Calculated properties

intermetallic YSc2Pd4In [#166] by r2SCAN meta-GGA -> lattice constant a 4.714 Å, lattice constant c 23.15 Å, density 8.043 g/cm³, mean distance to the nearest neighbour 2.814 Å, shortest distance between two atoms 2.785 Å